We ran r²SCAN on Hf4N5 (I4/m) and found that its theoretical density is 11.53 g/cc, its energy relative to the most stable decomposition products is 33 meV/atom, its atomization energy per atom is 7.34 eV/atom and its total DOS at the Fermi energy is 0.16 per eV per atom.

In experiments on RbAu (CsCl type, Pm-3m), the density is 6.78 g/cm³. We ran r²SCAN on RbAu (Fm-3m) and found that its theoretical density is 5.57 g/cc, its energy relative to the most stable decomposition products is 79 meV/atom and its atomization energy per atom is 2.33 eV/atom.

When HgI3Cl (P1) is calculated with r2SCAN+rVV10, the theoretical density is 5.68 g/cc and the atomization energy per atom is 1.61 eV/atom.

When Ge₂Mn₂Rh (P6̄m2) is calculated with r²SCAN, the theoretical density is 7.31 g/cc, the atomization energy per atom is 4.23 eV/atom and the total DOS at the Fermi energy is 0.31 per eV per atom.

We ran r²SCAN on PtSi₃₉ (I4̄) (spin-restricted) and found that its theoretical density is 2.66 g/cc and its atomization energy per atom is 4.69 eV/atom.

When potassium trichlorostannate (P2₁2₁2₁) is calculated with r2SCAN+rVV10, the theoretical density is 3.09 g/cc, the energy relative to the most stable decomposition products is -3 meV/atom and the atomization energy per atom is 3.34 eV/atom.

We ran r2SCAN+rVV10 on Ca₂N₂Zn (I4/mmm) and found that its theoretical density is 3.65 g/cc, its energy relative to the most stable decomposition products is -113 meV/atom and its atomization energy per atom is 4.05 eV/atom.

Experimentally, CaS4Tm2 (orthorhombic, Pnma) has a density of 5.25 g/cm³. When CaS₄Tm₂ (Imma) is calculated with r²SCAN, the theoretical density is 4.93 g/cc and the energy relative to the most stable decomposition products is 28 meV/atom.

We ran r²SCAN on Li₂O₂Zn (P4̄m2) and found that its theoretical density is 3.93 g/cc, its energy relative to the most stable decomposition products is 90 meV/atom and its atomization energy per atom is 3.84 eV/atom.

We ran GGA-PBE on Li₄Pt₃ (P6/mmm) and found that its theoretical density is 9.23 g/cc, its energy relative to the most stable decomposition products is 79 meV/atom, its atomization energy per atom is 3.80 eV/atom and its total DOS at the Fermi energy is 0.30 per eV per atom.

When sulvanite-type copper vanadium selenide is calculated with r²SCAN, the theoretical density is 5.32 g/cc, the energy relative to the most stable decomposition products is -126 meV/atom and the atomization energy per atom is 3.88 eV/atom.

We ran r2SCAN+rVV10 on BiO₂Tl (P2/c) and found that its theoretical density is 9.27 g/cc, its energy relative to the most stable decomposition products is 25 meV/atom and its atomization energy per atom is 3.73 eV/atom.

When Hf5GaGe3 (P63/mcm) is calculated with r²SCAN, the theoretical density is 11.91 g/cc, the energy relative to the most stable decomposition products is 52 meV/atom, the atomization energy per atom is 5.82 eV/atom and the total DOS at the Fermi energy is 0.54 per eV per atom.

When sodium lanthanum sulfide (P2/m) is calculated with GGA-PBEsol, the theoretical density is 3.80 g/cc.

When As₄LaRbRu₄ (P4/mmm) is calculated with GGA-PBE, the theoretical density is 7.18 g/cc, the energy relative to the most stable decomposition products is -6 meV/atom, the atomization energy per atom is 4.97 eV/atom and the total DOS at the Fermi energy is 0.43 per eV per atom.

We ran GGA-PBE on CuHg3Te4 (I-42m) and found that its theoretical density is 7.31 g/cc, its energy relative to the most stable decomposition products is 22 meV/atom, its atomization energy per atom is 1.84 eV/atom and its total DOS at the Fermi energy is 0.41 per eV per atom.

We ran r²SCAN on Al₂As₂BaRh₄ (I4/mmm) and found that its theoretical density is 7.82 g/cc, its atomization energy per atom is 5.07 eV/atom and its total DOS at the Fermi energy is 0.33 per eV per atom.

When AlBaSi (P6̄m2) is calculated with r2SCAN+rVV10, the theoretical density is 3.86 g/cc, the energy relative to the most stable decomposition products is -35 meV/atom, the atomization energy per atom is 4.08 eV/atom and the total DOS at the Fermi energy is 0.46 per eV per atom.

We ran r2SCAN+rVV10 on Er₂S₂Te (Immm) and found that its theoretical density is 6.07 g/cc and its energy relative to the most stable decomposition products is 6 meV/atom.

When AcRhSi (P2₁3) is calculated with r²SCAN, the theoretical density is 8.56 g/cc, the energy relative to the most stable decomposition products is -92 meV/atom, the atomization energy per atom is 5.56 eV/atom and the total DOS at the Fermi energy is 0.30 per eV per atom.

When BaIrP (P2₁3) is calculated with GGA-PBE, the theoretical density is 8.61 g/cc, the energy relative to the most stable decomposition products is -158 meV/atom, the atomization energy per atom is 5.18 eV/atom and the total DOS at the Fermi energy is 0.31 per eV per atom.

When AgTeTl (Pnma) is calculated with r2SCAN+rVV10, the theoretical density is 8.79 g/cc, the energy relative to the most stable decomposition products is -15 meV/atom and the atomization energy per atom is 2.92 eV/atom.

We ran r2SCAN+rVV10 on AgS₆TaTi₂ (P3m1) and found that its theoretical density is 5.04 g/cc, its energy relative to the most stable decomposition products is 22 meV/atom, its atomization energy per atom is 5.24 eV/atom and its total DOS at the Fermi energy is 0.30 per eV per atom.

Experiment gives HoOF (phase not stated) a density of 8.4 g/cm³. We ran r²SCAN on holmium oxyfluoride (F4̄3m) and found that its theoretical density is 8.70 g/cc and its energy relative to the most stable decomposition products is 52 meV/atom.

We ran r2SCAN+rVV10 on Al₂B₂BaO₇ (R32) and found that its theoretical density is 3.05 g/cc, its energy relative to the most stable decomposition products is 42 meV/atom and its atomization energy per atom is 6.60 eV/atom.

We ran vdW-DF-cx on Cl₁₄Ge₂MgPb (P3̄1c) and found that its theoretical density is 2.60 g/cc.

We ran r²SCAN on L12 GaPt₃ and found that its theoretical density is 18.23 g/cc, its atomization energy per atom is 5.43 eV/atom and its total DOS at the Fermi energy is 0.684 per eV per atom.

We ran r²SCAN on Al₄Zr (Imma) and found that its theoretical density is 3.89 g/cc, its energy relative to the most stable decomposition products is 90 meV/atom, its atomization energy per atom is 4.34 eV/atom and its total DOS at the Fermi energy is 0.36 per eV per atom.

We ran r²SCAN on O3-NaO₂Sc (R3̄m) and found that its theoretical density is 3.58 g/cc, its energy relative to the most stable decomposition products is -197 meV/atom and its atomization energy per atom is 5.81 eV/atom.

When AlBaPd (P6₃/mmc) is calculated with r²SCAN, the theoretical density is 5.33 g/cc, the atomization energy per atom is 3.78 eV/atom and the total DOS at the Fermi energy is 0.727 per eV per atom.

We ran r2SCAN+rVV10 on Cl₃Rb₅Te (Cmcm) and found that its theoretical density is 3.15 g/cc and its atomization energy per atom is 3.06 eV/atom.

We ran r2SCAN+rVV10 on Br₂O₅Sc₂Sr₃ (I4/mmm) and found that its theoretical density is 4.71 g/cc, its energy relative to the most stable decomposition products is 1 meV/atom and its atomization energy per atom is 5.93 eV/atom.